cadmium dichloride, atomically thin sheet, two layers, turned 180°, Cl over Cd | MS2 | VBM depth below vacuum 8.25 eV
gallium monoselenide, atomically thin sheet, two layers, parallel, Se over a hollow | LDA | VBM depth below vacuum 5.67 eV
SnSe2, sheet, two layers, turned 180°, Se over Se | LDA | VBM depth below vacuum 6.09 eV
indium(II) telluride, atomically thin sheet, two layers, turned 180°, Te over a hollow | r²SCAN | VBM depth below vacuum 5.18 eV